Computed values

Calculations on trigonal Cl2KMg2P in P-3m1, trigonal with r2SCAN+rVV10 yield a calculated lowest direct bandgap of 3.15 eV.

With HSE06, we obtain for tetragonal CuFSrTe in P4/nmm, tetragonal a calculated lowest direct bandgap of 2.52 eV.

With HSE06, we obtain for BaCuSb in P63/mmc a calculated lowest direct bandgap of 0.62 eV.

With HSE06, we obtain for orthorhombic LiO4ScTi in Imma, orthorhombic a calculated lowest direct bandgap of 4.17 eV.

Calculations on orthorhombic BaCuLaSe2Te in Cmcm, orthorhombic with HSE06 yield a calculated lowest direct bandgap of 1.85 eV and a ρ_calc of 5.55 g cm⁻³.

Calculations on NaMnInS3 in R3m with r²SCAN yield a calculated lowest direct bandgap of 1.82 eV.

With r2SCANh, we obtain for orthorhombic CsMoNaO4 in Pna21, orthorhombic a calculated lowest direct bandgap of 5.99 eV, a ρ_calc of 3.53 g cm⁻³ and an energy relative to competing phases of 22 meV per atom.

Calculations on ZnBe4O5 in P21 with HSE06 yield a calculated lowest direct bandgap of 6.86 eV, a ρ_calc of 3.94 g cm⁻³ and an energy relative to competing phases of 41 meV per atom.

With HSE06, we obtain for Li2S in P63/mmc a calculated lowest direct bandgap of 4.70 eV, a ρ_calc of 1.83 g cm⁻³ and an energy relative to competing phases of 136 meV per atom. Experiment gives Li2S (Fm-3m) a density of 1.66 g/cm³.

With HSE06, we obtain for monoclinic F6Li4Mg in C2, monoclinic a calculated lowest direct bandgap of 10.66 eV.

With r²SCAN, we obtain for CrF3Na perovskite in P-1, triclinic a calculated lowest direct bandgap of 1.67 eV.

With HSE06, we obtain for monoclinic CoFe5O8 in C2/m, monoclinic a calculated lowest direct bandgap of 0.92 eV and a ρ_calc of 5.24 g cm⁻³.

Calculations on LiMo2S4F in R-3m with HSE06 yield a calculated lowest direct bandgap of 2.13 eV.

Calculations on AgMn(PO4)2 in C2/m with r2SCAN+U yield a calculated lowest direct bandgap of 0.45 eV.

With r2SCAN+U+rVV10, we obtain for tetragonal AsCrO4 in I41md, tetragonal a calculated lowest direct bandgap of 1.45 eV.

Calculations on trigonal Cs2F6FeNa in P-3m1, trigonal with r2SCAN+U yield a calculated lowest direct bandgap of 4.82 eV.